When Rb₃U₃Ge₂O₁₃ [P6̄2c] is calculated with r2SCAN+U, the largest spin moment within a sphere is 0.91 μB, the mean spin splitting in the top 1 eV of filled states is 0.000 eV, the mean spin splitting in the bottom 1 eV of empty states is 0.003 eV and the best other order less best altermagnet is 0.0 meV per magnetic atom.